Computed values

PBE+D3 run on TeSe2 in P1 (remark: doubtful: it includes the strain energy of another functional's geometry) finished: mixing enthalpy (reference states: Te and Se, both in space group P3121) = -19.86 meV atom⁻¹
LDA run on TeSe in P2 (remark: doubtful: it includes the strain energy of another functional's geometry) finished: mixing enthalpy (reference states: Te and Se, both in space group P3121) = 9.252 meV atom⁻¹
PBE+D3 run on TeSe3 in P3121 (remark: doubtful: it includes the strain energy of another functional's geometry) finished: mixing enthalpy (reference states: Te and Se, both in space group P3121) = 5.037 meV atom⁻¹